First-principles data

At the PET-MAD-S 1.6 (machine-learned potential) level, Au₄InSn₃ (Pmm2) (remark: without LO-TO splitting) shows a highest zone-center phonon of 175 cm⁻¹. According to WC, Ni₂AuIn (P4/mmm) has a volume of 14 Å³ per atom. At the mBJ level, Li₂CdSiSe₄ (I4̄) (-0.8% [100] uniaxial strain) shows a calculated smallest direct gap of 3.595 eV. According to HSE03, TiTaSb (I4/mmm) has a volume of 19 Å³ per atom.